Simulation summary

crystal  symmetry  system  theory  remark  net spin moment of the cell [μB]  largest spin moment on one atom [μB]
CdZn$_{3}$S$_{2}$Se$_{2}$  Amm2  arsenic atom occupying a sulfur lattice site (next to 2 Cd and 2 Zn), with 25% arsenic  DFT (LDA)  doubtful  0.000  0.000
magnesium cadmium zinc oxide (MgCd$_{3}$Zn$_{2}$O$_{6}$)  Cm  nickel atom occupying a zinc lattice site (site 1 of 2), 1/4 substitution  DFT-r2SCAN  -  2.042  1.634
vanadium oxide (VO$_{3}$)  C2/m  phosphorus atom occupying an oxygen lattice site (site 3 of 6), with 8.33% phosphorus  r2SCAN+D3(BJ)-ATM  -  3  1.087
zinc telluride  F$\bar{4}$3m  vanadium atom occupying a zinc lattice site, with 6.25% vanadium  DFT (LDA)  -  3  2.354
titanium manganese oxide (TiMnO$_{4}$)  P2$_{1}$/c  neutral titanium monovacancy, 36 atoms per supercell  DFT-r2SCAN  -  4  2.515
tetragonal rubidium hexaiodotellurate  -  neutral iodine monovacancy (5-fold site), 36 atoms per supercell  DFT-PBEsol  -  1  0.354
CuPN$_{2}$  I$\bar{4}$2d  platinum atom occupying a copper lattice site, 1/8 substitution  r2SCAN+rVV10  -  1  0.510
trirutile-type nickel tantalate  -  germanium atom occupying a nickel lattice site, 1/4 substitution  DFT-r2SCAN  -  6  1.695
silver indium fluoride (Ag$_{5}$InF$_{8}$)  I$\bar{4}$  neutral interstitial fluorine, 28 atoms per supercell  DFT (LDA)  doubtful  0.000  0.000
Sr$_{2}$CuSi$_{2}$O$_{7}$  P$\bar{4}$2$_{1}$m  potassium atom occupying a strontium lattice site, 1/8 substitution  r2SCAN+D3(BJ)  -  5  0.813
magnesium cadmium zinc oxide (Mg$_{6}$CdZnO$_{8}$)  C2/m  nitrogen atom occupying an oxygen lattice site (site 3 of 4), with 12.5% nitrogen  r2SCAN+rVV10  -  1  0.694
pyrite-type SiN$_{2}$  -  gold atom occupying a silicon lattice site, 1/8 substitution  DFT-PBEsol  -  0.999  0.343
Si$_{2}$SSe$_{3}$  Cm  antimony atom occupying a silicon lattice site, with 25% antimony  rMS-RPBEl  -  1  0.228
potassium lead mercury chloride (K$_{2}$PbHgCl$_{6}$)  R3  strontium atom occupying a potassium lattice site (site 2 of 2), 1/6 substitution  DFT-r2SCAN  -  1  0.430
rubidium sodium manganese fluoride (Rb$_{2}$NaMnF$_{6}$)  I4/mmm  zinc atom occupying a manganese lattice site, 1/4 substitution  DFT-r2SCAN  -  11  3.269
barium niobium oxide (Ba$_{5}$Nb$_{4}$O$_{15}$)  P$\bar{3}$m1  tin atom occupying a niobium lattice site (6-fold site), 1/4 substitution  DFT-PBEsol  doubtful: the moment doesn't fit the electron count, so bands are partly filled on this k-mesh  0.504  0.086